DFT results

1. chalcopyrite MgSnP2: HSE06+D3 calculated direct gap E_g^dir 2.26 eV, calculated band gap with SOC 2.24 eV, calculated density 3.55 g/cm^3, ΔE vs. competing phases 21 meV/atom